formula	symmetry	case	theory	result
Hf₃Zr₃PtPd	R3	-	r²SCAN+rVV10	average volume per atom 19.7 Å^3/atom
Lu5Cu4Al	P4/mmm	-	DFT-HSE06	average volume per atom 20.4 Å^3/atom
α-plumbous oxide	-	+1% uniaxial strain along [110]	rVV10	energy difference ΔE with respect to the unstrained lattice 0.669 meV atom⁻¹; σ_uniaxial (tensile > 0) 1.031 GPa
Sr₂PtAuGa₁₂	I4/mmm	+1% biaxial strain in the (100) plane	DFT-HSE06	average volume per atom 20.2 Å^3/atom